Computed values

hexagonal Zn5Ce (P6/mmm, No. 191); revPBE (remark: doubtful); electronic DOS in a window of about ±0.2 eV centered on the Fermi energy 1.093 states/eV per atom; spin polarization near the Fermi level 57.39 %
L12 InAg3, +1% equibiaxial strain in (110); SevenNet-l3i5 (machine-learned potential); ΔE vs. the undeformed cell 0.538 meV per atom; mean in-plane normal stress in the tension-positive convention 0.469 GPa
WMoSeS2Te, sheet, +1.6% uniaxial strain along a shortest lattice vector; rSCAN (remark: doubtful); electron affinity 4.61 eV
27R-SiC; PBE0; calculated band gap Eg 3.65 eV; vs lab value: SiC (4H, P63mc): band gap 3.23 eV (300 K)
hexagonal MoZrSe4 (P-6m2, No. 187); DFT-LDA (remark: doubtful); electronic DOS in a window of about ±0.2 eV centered on the Fermi energy 0.219 states/eV per atom
TiTaRu2 (P4/mmm), -2% biaxial strain in the (110) plane; PET-MAD-S 1.6 (machine-learned potential); ΔE vs. the undeformed cell 12.21 meV per atom; mean in-plane normal stress in the tension-positive convention -6.638 GPa
monoclinic AlGaInP3 (Cm, No. 8); GGA-PBE; electron band mass 0.18 mₑ
tetragonal Cr2WTaN2 (P4mm, No. 99); GGA-PBE (remark: doubtful); E_f -0.46 eV/atom